| Crystal | Symmetry | System | Theory | Remark | Result |
|---|---|---|---|---|---|
| TeAsI | P21/m | +2.4% biaxial strain in the (100) plane | HLE16 | - | directionally averaged hole effective mass (harmonic mean) 3.353 m_0 |
| InAl4As4Sb | I-4m2, tetragonal | pressure: 8 GPa | EV93 | doubtful | optical constant k at λ = 193 nm 2.772 |
| Sc2AsSe | Pmmn, orthorhombic | - | PET-MAD-S 1.6 (machine-learned potential) | - | mean atomic volume 20.5 Å³/atom |
| ZrWS4 | P2/m, monoclinic | - | DFT-LDA | - | density of electronic states g(E) within roughly 0.2 eV on either side of the Fermi level 0.554 states/eV per atom |